When a neutral interstitial Cu atom (Cuᵢ) in hafnium tin oxide (HfSn₃O₈) (space group P2) (24-atom cell) is calculated with HSE06 (remark: doubtful), the calculated largest eigenvalue gap in the neighborhood of the Fermi level is 1.562 eV.
We ran r2SCAN on Ta substituting for Ca in CaWO4 (space group C2/c) (1 in 4) and found that its a-axis lattice constant is 7.286 Å, its cell parameter along the b axis is 10.86 Å, its unit-cell parameter c is 5.102 Å, its average nearest-neighbor distance at the 8-coordinate dopant site is 2.139 Å and its per-atom volume change ΔV/V0 is -9.752 %.